Calculated properties

crystal, case, theory, remark, change in defect formation energy at -1.5% volumetric strain under hydrostatic deformation [meV], change in defect formation energy at +1.5% volumetric strain under hydrostatic deformation [meV], formation energy shift under -2% in-plane biaxial strain on (001) [meV], formation energy shift under +2% in-plane biaxial strain on (001) [meV], formation energy relative to the unstrained crystal at -1% strain under [100] uniaxial stress [meV], formation energy relative to the unstrained crystal at +1% strain under [100] uniaxial stress [meV]
CaF2-type NiSi2, substitutional cadmium impurity at the nickel site, PBEsol, not checked against measurements, 320, -312, 150, -294, 26, -46